Calculated properties

MS0 run on orthorhombic Br₄Fr₃K [Cmmm] (remark: doubtful) finished: hole eff. mass (directional harmonic avg.) = 1.473 mₑ
HSE06+D3 run on monoclinic ClI₂Rh [C2/m], two-dimensional crystal, 1 monolayer (remark: doubtful) finished: hole eff. mass (directional harmonic avg.) = 4.333 mₑ
SCAN+rVV10 run on tetragonal BiCsSr [P4/nmm] finished: hole eff. mass (directional harmonic avg.) = 1.018 mₑ
DFT-PBEsol run on CdI2-type silicon disulfide, two-dimensional crystal, 1 monolayer finished: hole eff. mass (directional harmonic avg.) = 0.323 mₑ
DFT (LDA) run on monoclinic Ag₂BaSe₂SiTe₂ [C2] finished: hole eff. mass (directional harmonic avg.) = 0.370 mₑ
OFR2 run on orthorhombic SSe₄TeZn₆ [C222] finished: hole eff. mass (directional harmonic avg.) = 0.304 mₑ
TASK run on cubic Be₃HgSe₄ [P-43m] finished: hole eff. mass (directional harmonic avg.) = 0.393 mₑ
DFT (LDA) run on rhombohedral ClSbSe [R-3m], two-dimensional crystal, 1 monolayer finished: hole eff. mass (directional harmonic avg.) = 0.893 mₑ
PBEsol+D3(BJ) run on monoclinic BiCuS₃Sr [P2₁/m] (remark: doubtful) finished: hole eff. mass (directional harmonic avg.) = 1.353 mₑ
PBEsol+D3 run on monoclinic ordered MgGeP₀.₅SbAs₀.₅ [C2] finished: hole eff. mass (directional harmonic avg.) = 0.112 mₑ, enthalpy of mixing ΔH_mix from the C2 end members Mg₂Ge₂PAs₃ and Mg₂Ge₂PSb₃ = 19.30 meV per atom
SCAN+rVV10 run on monoclinic AuCdKS₂ [P2/c] finished: hole eff. mass (directional harmonic avg.) = 0.940 mₑ
DFT-PBEsol run on rhombohedral Be₃HgS₃Te [R3m] finished: hole eff. mass (directional harmonic avg.) = 0.315 mₑ, VRH shear modulus G = 35.01 GPa, Hill-averaged Young's modulus = 90.61 GPa, frequency of the highest optical mode at Γ in the computed cell = 557.5 cm^-1, enthalpy of mixing ΔH_mix from the P-43m end members Be₃HgTe₄ and Be₃HgS₄ = 58.48 meV per atom, Hill-averaged Poisson ratio = 0.294